DFT results

Pa2Fe3Co (P6_3/mmc) | r2SCAN meta-GGA | E_f: -0.07 eV per atom